Simulation summary

At the scalar-relativistic PBE0 level, an isolated neutral Mg–S atom pair (lowest electronic state found, relative to the separated-atom limit) (remark: not checked against measurements) shows an interaction energy (0.9 Å apart) of 72.90 eV, an interaction energy (1 Å apart) of 49.47 eV, an interaction energy (1.1 Å apart) of 34.27 eV, an interaction energy (1.2 Å apart) of 23.66 eV, an interaction energy (1.3 Å apart) of 15.83 eV and an interaction energy (1.4 Å apart) of 9.960 eV.

At the scalar-relativistic CCSD(T) level, an isolated neutral Ne–S atom pair (lowest electronic state found, relative to the separated-atom limit) (remark: not checked against measurements) shows an interaction energy (1.4 Å apart) of 6.353 eV, an interaction energy (1.5 Å apart) of 4.610 eV, an interaction energy (1.6 Å apart) of 3.489 eV, an interaction energy (1.8 Å apart) of 2.289 eV, an interaction energy (2 Å apart) of 1.311 eV and an interaction energy (2.2 Å apart) of 0.636 eV.

At the scalar-relativistic CCSD(T) level, an isolated pair of neutral Sr and Ba atoms (lowest electronic state found, relative to the separate atoms) (remark: not checked against measurements) shows an interaction energy (1.4 Å apart) of 71.62 eV, an interaction energy (1.5 Å apart) of 51.56 eV, an interaction energy (1.6 Å apart) of 37.84 eV, an interaction energy (1.8 Å apart) of 20.65 eV, an interaction energy (2 Å apart) of 11.47 eV and an interaction energy (2.2 Å apart) of 6.601 eV.

According to scalar-relativistic ωB97M-V, an isolated pair of neutral Se and Cd atoms (lowest electronic state found, relative to the separate atoms) (remark: not checked against measurements) has an interaction energy (1.3 Å apart) of 45.90 eV, an interaction energy (1.4 Å apart) of 29.44 eV, an interaction energy (1.5 Å apart) of 18.71 eV, an interaction energy (1.6 Å apart) of 11.63 eV, an interaction energy (1.8 Å apart) of 3.817 eV and an interaction energy (2 Å apart) of 0.535 eV.

At the scalar-relativistic Hartree-Fock level, an isolated neutral Rb–Nb atom pair (lowest electronic state found, relative to the separated-atom limit) (remark: not checked against measurements) shows an interaction energy (2.2 Å apart) of 3.240 eV, an interaction energy (2.4 Å apart) of 1.978 eV, an interaction energy (2.6 Å apart) of 1.300 eV and an interaction energy (2.8 Å apart) of 0.851 eV.

At the scalar-relativistic PBE0 level, an isolated pair of neutral Sc and Ba atoms (lowest electronic state found, relative to the separate atoms) (remark: not checked against measurements) shows an interaction energy (0.6 Å apart) of 1066.5 eV, an interaction energy (0.7 Å apart) of 634.6 eV, an interaction energy (0.8 Å apart) of 405.2 eV, an interaction energy (0.9 Å apart) of 271.0 eV, an interaction energy (1 Å apart) of 183.1 eV and an interaction energy (1.1 Å apart) of 122.4 eV.

At the scalar-relativistic CCSD(T) level, an isolated neutral Nb–Hf atom pair (lowest electronic state found, relative to the separated-atom limit) (remark: not checked against measurements; lacks spin-orbit coupling, which matters here) shows an interaction energy (1.2 Å apart) of 80.01 eV, an interaction energy (1.3 Å apart) of 48.62 eV, an interaction energy (1.4 Å apart) of 28.57 eV, an interaction energy (1.5 Å apart) of 15.89 eV, an interaction energy (1.6 Å apart) of 8.023 eV and an interaction energy (2 Å apart) of -2.593 eV.

According to scalar-relativistic r2SCAN, an isolated pair of neutral Al and Zn atoms (lowest electronic state found, relative to the separate atoms) (remark: not checked against measurements) has an interaction energy (1.1 Å apart) of 38.52 eV, an interaction energy (1.2 Å apart) of 25.84 eV, an interaction energy (1.3 Å apart) of 17.71 eV, an interaction energy (1.4 Å apart) of 12.27 eV, an interaction energy (1.5 Å apart) of 8.525 eV and an interaction energy (1.6 Å apart) of 5.903 eV.

At the scalar-relativistic ωB97M-V level, an isolated pair of neutral Si and K atoms (lowest electronic state found, relative to the separate atoms) (remark: not checked against measurements) shows an interaction energy (1 Å apart) of 82.78 eV, an interaction energy (1.1 Å apart) of 54.78 eV, an interaction energy (1.2 Å apart) of 36.28 eV, an interaction energy (1.3 Å apart) of 24.28 eV, an interaction energy (1.4 Å apart) of 16.51 eV and an interaction energy (1.5 Å apart) of 11.42 eV.

According to scalar-relativistic LDA, an isolated pair of neutral F and Mo atoms (lowest electronic state found, relative to the separate atoms) (remark: not checked against measurements) has an interaction energy (0.2 Å apart) of 7207.2 eV, an interaction energy (0.25 Å apart) of 4502.0 eV, an interaction energy (0.3 Å apart) of 2933.0 eV, an interaction energy (0.35 Å apart) of 1991.4 eV, an interaction energy (0.4 Å apart) of 1405.8 eV and an interaction energy (0.45 Å apart) of 1024.6 eV.

According to scalar-relativistic Hartree-Fock, an isolated neutral S–Hf atom pair (lowest electronic state found, relative to the separated-atom limit) (remark: not checked against measurements) has an interaction energy (0.6 Å apart) of 868.4 eV, an interaction energy (0.7 Å apart) of 512.4 eV and an interaction energy (0.8 Å apart) of 319.2 eV.

According to scalar-relativistic MP2, an isolated neutral F–K atom pair (lowest electronic state found, relative to the separated-atom limit) (remark: not checked against measurements) has an interaction energy (0.125 Å apart) of 8773.9 eV, an interaction energy (0.15 Å apart) of 6460.7 eV, an interaction energy (0.2 Å apart) of 3790.7 eV, an interaction energy (0.25 Å apart) of 2378.3 eV, an interaction energy (0.3 Å apart) of 1581.3 eV and an interaction energy (0.35 Å apart) of 1108.9 eV.

According to scalar-relativistic LDA, an isolated pair of neutral O and P atoms (lowest electronic state found, relative to the separate atoms) (remark: not checked against measurements) has an interaction energy (0.1 Å apart) of 9034.8 eV, an interaction energy (0.125 Å apart) of 6344.9 eV, an interaction energy (0.15 Å apart) of 4692.7 eV, an interaction energy (0.2 Å apart) of 2823.5 eV, an interaction energy (0.25 Å apart) of 1808.5 eV and an interaction energy (0.3 Å apart) of 1199.4 eV.

According to scalar-relativistic r2SCAN, an isolated neutral S–Sb atom pair (lowest electronic state found, relative to the separated-atom limit) (remark: not checked against measurements) has an interaction energy (2 Å apart) of -2.887 eV and an interaction energy (2.2 Å apart) of -3.615 eV.

At the scalar-relativistic r2SCAN level, an isolated neutral C–Cu atom pair (lowest electronic state found, relative to the separated-atom limit) (remark: not checked against measurements) shows an interaction energy (1.5 Å apart) of -1.983 eV.

At the scalar-relativistic ωB97M-V level, a single gas-phase pair of neutral Ca atoms (lowest electronic state found, relative to the separated-atom limit) (remark: not checked against measurements) shows an interaction energy (3 Å apart) of 1.020 eV, an interaction energy (3.25 Å apart) of 0.491 eV, an interaction energy (3.5 Å apart) of 0.190 eV and an interaction energy (3.75 Å apart) of 0.028 eV.

According to scalar-relativistic MP2, an isolated neutral La–Hg atom pair (lowest electronic state found, relative to the separated-atom limit) (remark: not checked against measurements) has an interaction energy (1 Å apart) of 362.0 eV, an interaction energy (1.1 Å apart) of 230.2 eV, an interaction energy (1.2 Å apart) of 149.2 eV, an interaction energy (1.3 Å apart) of 98.57 eV, an interaction energy (1.4 Å apart) of 66.20 eV and an interaction energy (1.5 Å apart) of 45.03 eV.

At the scalar-relativistic Hartree-Fock level, an isolated neutral Cs–Ir atom pair (lowest electronic state found, relative to the separated-atom limit) (remark: not checked against measurements) shows an interaction energy (0.9 Å apart) of 545.7 eV, an interaction energy (1 Å apart) of 346.8 eV and an interaction energy (1.1 Å apart) of 221.1 eV.

According to scalar-relativistic LDA, an isolated pair of neutral Na and Hf atoms (lowest electronic state found, relative to the separate atoms) (remark: not checked against measurements; lacks spin-orbit coupling, which matters here) has an interaction energy (0.9 Å apart) of 135.9 eV, an interaction energy (1 Å apart) of 89.18 eV, an interaction energy (1.1 Å apart) of 59.36 eV, an interaction energy (1.2 Å apart) of 39.76 eV, an interaction energy (1.3 Å apart) of 26.57 eV and an interaction energy (1.4 Å apart) of 17.88 eV.

According to scalar-relativistic ωB97M-V, an isolated neutral Ca–La atom pair (lowest electronic state found, relative to the separated-atom limit) (remark: not checked against measurements) has an interaction energy (0.25 Å apart) of 11357.9 eV, an interaction energy (0.3 Å apart) of 7293.3 eV, an interaction energy (0.35 Å apart) of 4923.8 eV, an interaction energy (0.4 Å apart) of 3469.5 eV, an interaction energy (0.45 Å apart) of 2531.3 eV and an interaction energy (0.5 Å apart) of 1874.4 eV.

At the scalar-relativistic r2SCAN level, an isolated neutral Li–Sb atom pair (lowest electronic state found, relative to the separated-atom limit) (remark: not checked against measurements) shows an interaction energy (1.4 Å apart) of 8.239 eV, an interaction energy (1.5 Å apart) of 5.998 eV, an interaction energy (1.6 Å apart) of 3.968 eV, an interaction energy (1.8 Å apart) of 1.349 eV, an interaction energy (2 Å apart) of -0.138 eV and an interaction energy (2.2 Å apart) of -1.079 eV.

According to scalar-relativistic ωB97M-V, an isolated neutral Si–Au atom pair (lowest electronic state found, relative to the separated-atom limit) (remark: not checked against measurements) has an interaction energy (1.2 Å apart) of 48.98 eV, an interaction energy (1.3 Å apart) of 30.08 eV, an interaction energy (1.4 Å apart) of 17.99 eV, an interaction energy (1.5 Å apart) of 10.17 eV, an interaction energy (1.6 Å apart) of 5.077 eV and an interaction energy (1.8 Å apart) of -0.300 eV.

According to scalar-relativistic MP2, an isolated neutral Rb–In atom pair (lowest electronic state found, relative to the separated-atom limit) (remark: not checked against measurements) has an interaction energy (2.6 Å apart) of 0.679 eV, an interaction energy (2.8 Å apart) of 0.217 eV and an interaction energy (3 Å apart) of -0.121 eV.

According to scalar-relativistic CCSD(T), an isolated pair of neutral Na and Pb atoms (lowest electronic state found, relative to the separate atoms) (remark: not checked against measurements) has an interaction energy (0.8 Å apart) of 289.3 eV.